B₆TaZr₂ (space group P6/mmm) | PBEsol | calculated E_gap: 0.00 eV